r2SCAN+D3(BJ)-ATM gives Ca substituting for La in LaYPt2 in Amm2 (1 in 6) an energy of substitution of 0.53 eV.
DD-r2SCANH+SOC predicts that a neutral O vacancy (site 1 of 2) in LuSi2TaO8 in I-4m2 (36-atom cell) has a theoretical max. energy gap near E_F of 3.779 eV and a theoretical energy gap between occupied and unoccupied states of 3.779 eV.